{"compound": "monoclinic Hf4Si3Ge", "space_group": "Pm, monoclinic", "method": "DFT-r2SCAN", "ΔEf [eV/atom]": -0.81}
{"compound": "monoclinic BaSr2CaSe4", "space_group": "P2/m, monoclinic", "system": "uniaxial strain ∥ [100]: -1%", "method": "mBEEF", "average volume per atom [A^3/atom]": 31.6}
{"compound": "orthorhombic Pt3Au6Zn2Hg", "space_group": "Cmm2, orthorhombic", "method": "PET-OMat-S (machine-learned potential)", "average volume per atom [A^3/atom]": 17.0}
{"compound": "cubic Ir2MgGa", "space_group": "Fm-3m, cubic", "method": "DFT-HSE06", "average volume per atom [A^3/atom]": 14.0}